As substituting for Si at the (011) twin boundary in C54 TiSi2, substituting for Si 1.1 Å from the boundary plane, one solute atom per 1.13 nm², with a the shortest axis and c the longest / DFT (r2SCAN) (remark: not checked against measurements) / E$_{seg}$ vs. substitutional solute in bulk TiSi$_{2}$ (E$_{seg}$ < 0: segregation favored) 0.18 eV